Computed values

HfO2 (space group Pca21), In on Hf's site, charge -2, spin 1/2, about C1 symmetry, nucleus: O with 3 Hf at 2.09 to 2.20 Å and 1 In at 2.41 Å, 2.41 Å from the atom with the most spin / HSE (remark: this charge is never the stable one; the electron may be partly the host's own) / ¹⁷O Fermi contact term -41.2 MHz / axial component of the ¹⁷O hyperfine tensor, (A∥ − A$_{iso}$)/2 -3.02 MHz / ¹⁷O quadrupolar coupling constant C$_{Q}$ -1.20 MHz / asymmetry parameter of the electric-field-gradient (EFG) tensor 0.83 / Voronoi spin population of the atom 0.035 electrons / integrated s spin density inside the atomic PAW sphere 0.004 electrons
HfZrO4 (space group Pc), F on O's site next to Si on Hf's site, polar orthorhombic phase, Hf and Zr in alternate (001) planes, charge 0, spin 1/2, on the O site with 2 Hf and 1 Zr at a mean 2.11 Å, about C1 symmetry, nucleus: O with 1 Si at 1.68 Å, 1 Hf at 2.17 Å and 1 Zr at 2.37 Å, 1.68 Å from the atom with the most spin / PBEsol on HSE06 geometries (remark: this charge is never the stable one) / ¹⁷O Fermi contact term -74.3 MHz / axial component of the ¹⁷O hyperfine tensor, (A∥ − A$_{iso}$)/2 -10.3 MHz / ¹⁷O quadrupolar coupling constant C$_{Q}$ -3.55 MHz / Voronoi spin population of the atom 0.069 electrons
MgO (space group Fm-3m), Ga on Mg's site next to Ga on Mg's site, charge +1, spin 1/2, about C2v symmetry, nucleus: O with 2 Ga at 2.03 to 2.27 Å and 4 Mg at 2.05 to 2.21 Å, 2.27 Å from the atom with the most spin, mean of 2 alike / PBEsol on HSE06 geometries (remark: this charge is never the stable one) / ¹⁷O Fermi contact term -128 MHz / axial component of the ¹⁷O hyperfine tensor, (A∥ − A$_{iso}$)/2 -8.82 MHz / ¹⁷O quadrupolar coupling constant C$_{Q}$ -2.10 MHz / Voronoi spin population of the atom 0.072 electrons
monoclinic zirconium(IV) oxide, $\mathrm{O_{i}}$-$\mathrm{Ti_{Zr}}$ pair, charge -1, spin 1/2, about C1 symmetry, nucleus: O with 1 O at 2.04 Å and 3 Zr at 2.09 to 2.22 Å, 2.04 Å from the atom with the most spin / PBEsol on HSE06 geometries (remark: this charge is never the stable one) / ¹⁷O Fermi contact term -34.5 MHz / axial component of the ¹⁷O hyperfine tensor, (A∥ − A$_{iso}$)/2 -61.7 MHz / ¹⁷O quadrupolar coupling constant C$_{Q}$ -4.14 MHz / Voronoi spin population of the atom 0.385 electrons
α-quartz GeO2 (space group P3121), Hf on Ge's site next to Hf on Ge's site, charge +1, spin 1/2, about C1 symmetry, nucleus: O with 2 Hf at 2.09 to 2.13 Å, with the most spin / PBEsol on HSE06 geometries (remark: a lower, rearranged state exists) / ¹⁷O Fermi contact term -23.1 MHz / axial component of the ¹⁷O hyperfine tensor, (A∥ − A$_{iso}$)/2 -96.2 MHz / ¹⁷O quadrupolar coupling constant C$_{Q}$ -10.6 MHz / Voronoi spin population of the atom 0.667 electrons
rutile SnO2 (space group P42/mnm), W on Sn's site, charge +1, spin 1/2, about D2h symmetry, nucleus: O with 3 Sn at 2.06 Å, 3.61 Å from the atom with the most spin, mean of 4 alike / PBEsol on HSE06 geometries (remark: sensitive to the k-mesh) / ¹⁷O Fermi contact term -0.68 MHz / axial component of the ¹⁷O hyperfine tensor, (A∥ − A$_{iso}$)/2 0.23 MHz / ¹⁷O quadrupolar coupling constant C$_{Q}$ 6.62 MHz / Voronoi spin population of the atom 0.002 electrons
β-gallium sesquioxide (space group C2/m, #12), $\mathrm{Zn_{Ga}}$-$\mathrm{Al_{Ga}}$ pair, charge +1, spin 1, on the Ga site with 4 O at a mean 1.84 Å and the Ga site with 6 O at a mean 2.00 Å, about C1 symmetry, nucleus: O with 3 Ga at 1.86 to 2.01 Å, 2.41 Å from the atom with the most spin / DD-PBE0 on HSE06 geometries / ¹⁷O Fermi contact term -23.8 MHz / axial component of the ¹⁷O hyperfine tensor, (A∥ − A$_{iso}$)/2 -17.6 MHz / ¹⁷O quadrupolar coupling constant C$_{Q}$ 1.79 MHz / Voronoi spin population of the atom 0.204 electrons
tetragonal strontium titanium trioxide, $\mathrm{Cd_{Ti}}$, charge -1, spin 1/2, about C1 symmetry, nucleus: O with 1 Ti at 1.79 Å, 1 Cd at 2.15 Å and 4 Sr at 2.62 to 2.99 Å, 4.87 Å from the atom with the most spin / PBEsol on HSE06 geometries (remark: this charge is never the stable one; some of the distortion may be the host's own) / ¹⁷O Fermi contact term -5.39 MHz / axial component of the ¹⁷O hyperfine tensor, (A∥ − A$_{iso}$)/2 -3.42 MHz / ¹⁷O quadrupolar coupling constant C$_{Q}$ -1.01 MHz / Voronoi spin population of the atom 0.021 electrons